DFT results

Calculations on the band of the bend of OH bonded to Si (mixed with the Si-O stretch of OH bonded to Si; the 3rd highest in wavenumber of 3 such; 2 modes per cell) at the reacting site after the step O-H* + Si(nPr)(OMe)3 → O-Si(OMe)3* + C3H8 on α-cristobalite SiO2(101) surface with 4.9 single silanol groups per nm² (cell area 1.6 nm²) with PBEsol (remark: not checked against measurements; the product may have lower forms) yield an out-of-plane IR intensity per cell of 100 km/mol. Calculations on the band of the Si-N stretch of NH2 bonded to Si (mixed with the motion of the slab's own bonds; 4 modes per cell) at the reacting site after the step Mo(CO)6 → Mo(CO)5* + CO on β-Si3N4(0001) surface terminated with 6.0 NH2 and 6.0 NH per nm² (cell area 1.5 nm²) with rev-vdW-DF2 (remark: not checked against measurements; the product may have lower forms) yield an out-of-plane IR intensity per cell of 42 km/mol. Calculations on the band of the bend of SiH bonded to two Si and Sn (mixed with the bend of SiH bonded to three Si; the higher in wavenumber of 2 such; one mode per cell) at the reacting site before the step H* + H* → H2(g) (at neighbouring atoms of two dimers in one row (Si-H and Sn-H)) on Si(001)-(2×1):H surface (cell area 2.4 nm²) with PBEsol (remark: not checked against measurements; rough, from few k-points) yield a sum of the two in-plane components of the infrared intensity per cell of 220 km/mol.